Calculated properties

Task: estimate the RPBE//r²SCAN+rVV10 result for the reaction Al(C2H5)2* + F* → Al vacancy + AlF(C2H5)2(g) at a top Al atom (originally bonded to 5 F) on α-AlF3(11-20) surface (1.39 nm² surface cell) (remark: not checked against measurements; a state may be metastable).
Answer: desorption energy of the etch product 0.49 eV

Q: What does HSE06-D3(BJ)//r²SCAN+rVV10 give for the reaction ZrI4* → Zr vacancy + ZrI4(g) at a top Zr atom (originally bonded to 6 F; already out on the surface, 6.4 Å from its lattice site) on fluorine-terminated m-ZrO2(-111) with a F surface density of 18.0 nm⁻² (rebuilt surface structure, A_cell = 1.33 nm²) (remark: not checked against measurements; a state may be metastable; includes a rearrangement of the surface; the surface has many rebuilt forms, and lower ones may exist; the surface is metastable, as it has a lower form)?
A: The desorption energy of the etch product is 2.52 eV.

Q: What does r²SCAN+rVV10 give for the reaction SnI2* + 2 F* → Sn vacancy + SnF2I2(g) at a top Sn atom (originally bonded to 6 F) on (001) surface of SnF4 (1.65 nm² surface cell) (remark: not checked against measurements; a state may be metastable)?
A: The desorption energy of the etch product is 3.06 eV.

Q: What does rev-vdW-DF2//r²SCAN+rVV10 give for the reaction Zr(NH3)2* + 4 F* → Zr vacancy + ZrF4(NH3)2(g) at a top Zr atom (originally bonded to 6 F) on ZrF4(-111) in the β phase (1.80 nm² surface cell) (remark: not checked against measurements; a state may be metastable)?
A: The desorption energy of the etch product is 2.29 eV.

Q: What does rev-vdW-DF2//r²SCAN+rVV10 give for the reaction Zr(OCH3)4* → Zr vacancy + Zr(OCH3)4(g) at a top Zr atom (originally bonded to 6 F) on ZrF4(-111) in the β phase (1.80 nm² surface cell) (remark: not checked against measurements; a state may be metastable)?
A: The desorption energy of the etch product is 2.64 eV.

Q: What does RPBE//r²SCAN+rVV10 give for the reaction ScBr2* + F* → Sc vacancy + ScFBr2(g) at a top Sc atom (originally bonded to 6 F) on ScF3 (100) facet at its site of sixfold coordination (1.62 nm² surface cell) (remark: not checked against measurements; includes a rearrangement of the surface; the vacancy's form may be peculiar to r2SCAN+rVV10)?
A: The desorption energy of the etch product is 3.52 eV.